We ran MACE-MPA-0 (machine-learned potential) on TiW intermetallic [P2₁/m] and found that its volume is 16 Å³ per atom. When the (110) face of TiSiO₄ [Imm2] (14.6-Å-thick slab) is calculated with LAK, the ionization energy is 6.5 eV. We ran vdW-DF-cx on the (100) face of ordered Hf₀.₅Ti₀.₅O₂ [Pmn2₁] (5.8-Å-thick slab) (remark: doubtful: it includes the strain energy of another functional's geometry) and found that its surface energy is 0.5 J/m². When LiNa₂SbO₄ [P-6m2] is calculated with MACE-MPA-0 (machine-learned potential), the volume is 13 Å³ per atom. When ordered In₀.₆Al₀.₄N [R3m] is calculated with PBE0, the theoretical widest gap near the Fermi level is 2.096 eV and the theoretical gap between filled and empty levels is 2.096 eV. Measurements on In0.6Al0.4N (alloy, P63mc) find an optical gap of 2.3 eV (film, 298 K, apparent gap, high residual carrier concentration, optical transmittance). We ran PBEsol on the (100) surface of Ga3Al2AsSb4 [Imm2] (8.6 Å film) and found that its electron affinity is 4.2 eV. When the (11-20) face of Ru₂PtNi intermetallic [P3m1] (8.1-Å-thick slab) is calculated with PBEsol, the surface energy is 3.0 J/m². We ran PET-OMat-S (machine-learned potential) on MgZnCd4Te6 [Cm] and found that its transverse speed of sound in a polycrystal is 1.638 km/s and its elastic Debye temperature is 167.4 K.